compound; symmetry; system; theory; remark; result
bare zinc-blende ZnS(110); -; C atom (bonded to 3 H and C) of intact adsorbed acetic acid, 0.82 nm⁻² coverage; r²SCAN on r²SCAN+rVV10 geometries; -; "Bader charge of C (ground state) -0.03 e; Bader charge of C (with the core hole, counting its charge) -1.14 e; adsorbate's gain of Bader electrons with the core hole (which overstates the charge transfer) 0.12"
elementary step RuCl2(CO)3* → RuCl(CO)3* + Cl* on Cl-covered Ru(0001) with 3.9 preadsorbed Cl atoms per nm²; -; slab cell with a surface area of 1.02 nm²; optB88-vdW//rev-vdW-DF2; "the same calculation in rev-vdW-DF2 missed its lab check on clean surfaces' barriers; any barrier to entering the layer is left out"; energy of the transition state relative to the gas-phase reactant -3.82 eV
Ga lattice diffusion in face-centred cubic Rh; -; -; PBEsol; the same calculation in r2SCAN missed its lab check; "energy of the substitutional Ga above the most stable state of Ga there 0.00 eV; energy of the pair of substitutional Ga and a vacancy on Rh sites above the most stable state of Ga there 1.93 eV"
AlN in the flat-layer P6_3/mmc-type hexagonal structure (planarity imposed), with Sr on 25% and Ti on 25% of cation sites; -; 0 GPa, Al24Sr12Ti12N48 quasirandom supercell, single configuration; r²SCAN+rVV10; -; "mean Bader charge of Al 2.48 e; mean Bader charge of Sr 1.41 e; mean Bader charge of Ti 2.01 e; mean Bader charge of N -2.09 e"
SiO2(101) (α-cristobalite, 4.9 single silanols/nm²); -; "band of the Si-O stretch of O bonded to Hf and Si (mixed with the O-C stretch of CH2 bonded to C and O; one mode per cell) at the reacting site after the step O-H* + Hf(OEt)4 → O-Hf(OEt)3* + EtOH, 1.6 nm² per periodic cell"; rev-vdW-DF2; "such values missed their lab check in r2SCAN+rVV10; the product may have lower forms"; harmonic wavenumber 1029 cm-1
2H-molybdenum ditelluride; P63/mmc; Pb_Mo; r²SCAN+rVV10; this charge state isn't settled; Bader charge of the Pb atom (defect charge +2) 0.60 e
gas-phase conversion of ScBr3 to Sc(PH2)Br2 via protonolysis by PH3 with release of HBr; -; -; PBE0-D3(BJ)//ωB97X-D3(BJ); the same calculation in ωB97M-V missed its lab check on transition metals' reaction enthalpies; reaction enthalpy at 298 K 151.8 kJ/mol
tungsten disulphide; -; knocked-on sulfur atom, 2H phase, PKA bonded to 3 W atoms, 150-atom cell at 0 K, r2SCAN+rVV10 lattice constants, PKA launched ~3° off [10-10] and 65° from the vector to a bonded neighbour, aimed 1.4 Å wide of the W atom 3.7 Å in front; r²SCAN molecular dynamics; -; greatest kinetic energy of any other atom (after a recoil of 22.6 eV) 3.1 eV
F⁻-induced Ti–O bond scission in the TiO2 model cluster Ti(OH)3-OTi(OH)3 in water; -; with 1 additional explicit H₂O, etchant 1 mol/L, path beginning with the incoming ligand binding to the metal; ωB97M-V/SMD//B3LYP-D4; "this method missed its lab check; the metal has fewer neighbors than in many solids, so may react far more easily than its film; the metal may hold too few waters; with so few waters the barrier may be far off; ωB97M-V's barriers on metals are below measured ones; forms with a further bridge, which can be much lower, were left out"; "Gibbs energy barrier at 25 °C (largest rise from the reactants or any minimum reached first) 41.8 kJ/mol; log10 of the Eyring rate per bond in s⁻¹ (25 °C, 1 mol/L of etchant) 5.5"
β-gallia; -; In_Ga–O_i pair, most stable configuration of each charge state; HSE06; not checked against measurements; "relaxation volume (charge -2, Fermi level at the valence band top) 15.1 Å³; relaxation volume (charge -2, Fermi level at the conduction band bottom) 0.2 Å³; slope of the formation energy with tensile biaxial strain in the (001) plane (charge -2, Fermi level at the valence band top) -199 meV/%; slope of the formation energy with tensile strain under uniaxial stress along [100] (charge -2, Fermi level at the valence band top) 59 meV/%"
non-crystalline Ga-Zn oxide of metal composition Ga:Zn = 2:1; -; "O atom (bonded to 2 Ga and 2 Zn; 3.74 Å from the defect) at an O vacancy holding one H (charge +1; as H on metal; the missing O was bonded to 2 Ga and 1 Zn; nearest metals Ga at 1.7 Å, Zn at 1.8 Å, Ga at 3.0 Å, Zn at 3.3 Å and Ga at 3.5 Å)"; r2SCAN; "such values missed their lab check; a learned potential made the glass"; "quadrupole coupling C_Q of ¹⁷O -2.61 MHz; field-gradient asymmetry η 0.75"
non-crystalline In-Ga oxide of metal composition In:Ga = 1:5; -; Ga atom (bonded to 4 O at 1.80 to 1.86 Å), quenched sample no. 3, free of defects; HSE06 on r²SCAN geometries; "such values missed their lab check; a learned potential made the glass"; quadrupole coupling C_Q of ⁷¹Ga 10.4 MHz